Calculated properties

AM05 run on Ir4Pd2In5Ga in I4/mmm (remark: doubtful: it includes the strain energy of another functional's geometry) finished: formation energy = -0.3 eV/atom
RPA@r²SCAN run on AsNiTe in P3m1 (remark: doubtful: it includes the strain energy of another functional's geometry) finished: formation energy = -0.1 eV/atom
r²SCAN run on Ag2HgPbSe2Te2 in Fmm2 finished: formation energy = -0.2 eV/atom
RPA@r²SCAN run on LiRbS in P-6m2 (remark: doubtful: it includes the strain energy of another functional's geometry) finished: formation energy = -1.4 eV/atom
rVV10 run on Au2P2SSe3 in Cm finished: formation energy = 0.0 eV/atom
PBEsol+D3(BJ) run on In3GaS3Se3 in R3 finished: formation energy = -0.6 eV/atom
MACE-MPA-0 (machine-learned potential) run on B2O3PbS3Zr in P1 finished: formation energy = -1.7 eV/atom
MACE-MPA-0 (machine-learned potential) run on AlAs2Ga3Sb2 in R3m finished: formation energy = -0.2 eV/atom
PBEsol run on AlCuGaHf in Pmmm finished: formation energy = -0.4 eV/atom
LDA run on S3ScY in R3c finished: formation energy = -2.1 eV/atom
r²SCAN run on InGa3PAs3 in Pmm2 finished: formation energy = -0.4 eV/atom
r²SCAN+rVV10 run on MoNi3 in P63/mmc finished: formation energy = 0.0 eV/atom